Calculated properties

Compound  Space group  Case  Method  Remark  Q (V_Nb mechanism, equilibrium, Nb-rich, from the most stable site) [eV]  Equilibrium activation energy Q for diffusion via Nb vacancies in the N-rich limit, measured from its lowest-energy site [eV]
hexagonal NbN (niobium(III) nitride)  #187  Sn impurity, Δμ<sub>i</sub> ≤ 0 and vacancy E<sub>f</sub> ≥ 0 as the only bounds on the rich limits, no limits from other compounds  r2SCAN  this method missed its lab check  6.56  3.90
trigonal Nb<sub>2</sub>N (niobium subnitride)  #162  Rh impurity, Δμ<sub>i</sub> ≤ 0 and vacancy E<sub>f</sub> ≥ 0 as the only bounds on the rich limits, no limits from other compounds  PBEsol on r2SCAN geometries  the same calculation in r2SCAN missed its lab check  5.72  4.11